| formula | space group | case | functional | remark | result |
|---|---|---|---|---|---|
| cubic HfIr$_2$Mn (110) | Fm$\bar{3}$m, No. 225 | 6.7 Å film | r2SCAN+rVV10 | - | D(E) averaged from about 0.2 eV below to about 0.2 eV above E$_F$ 0.623 states/eV per atom; spin polarisation in the vicinity of the Fermi level 16.00 %; largest single-site spin moment (m$_{max}$) 4.269 Bohr magnetons |
| orthorhombic Al$_2$Mo (001) | Cmcm, No. 63 | 7.3 Å film | HISS | - | D(E) averaged from about 0.2 eV below to about 0.2 eV above E$_F$ 0.445 states/eV per atom |
| Ni8Te | I4/mmm | - | DFT-PBEsol | - | D(E) averaged from about 0.2 eV below to about 0.2 eV above E$_F$ 1.462 states/eV per atom; spin polarisation in the vicinity of the Fermi level -34.90 %; largest single-site spin moment (m$_{max}$) 0.254 Bohr magnetons |
| orthorhombic Mo$_2$NiW$_3$ (010) | Amm2, No. 38 | 9.7 Å film | HISS | - | D(E) averaged from about 0.2 eV below to about 0.2 eV above E$_F$ 0.534 states/eV per atom |
| tetragonal AlV$_3$W$_2$ (101) | P4/mmm, No. 123 | 11.7 Å film | r2SCAN+D3(BJ) | - | D(E) averaged from about 0.2 eV below to about 0.2 eV above E$_F$ 0.857 states/eV per atom |
| Mn2AlO6 | - | (10-10) film, about 8 Å thick (on the ordered crystal's own axes), with Fe for the outermost Mn | DFT-PBEsol | - | D(E) averaged from about 0.2 eV below to about 0.2 eV above E$_F$ 0.466 states/eV per atom; spin polarisation in the vicinity of the Fermi level 70.13 %; largest single-site spin moment (m$_{max}$) 2.208 Bohr magnetons |
| rhombohedral InMg$_2$N (11$\bar{2}$0) | R$\bar{3}$m, No. 166 | 6.4 Å film | hybrid DFT (HSE06) | - | D(E) averaged from about 0.2 eV below to about 0.2 eV above E$_F$ 0.154 states/eV per atom |
| rhombohedral Ca$_5$Sr$_3$ (11$\bar{2}$0) | R$\bar{3}$m, No. 166 | 4.0 Å film | DFT (r2SCAN) | doubtful | D(E) averaged from about 0.2 eV below to about 0.2 eV above E$_F$ 1.726 states/eV per atom |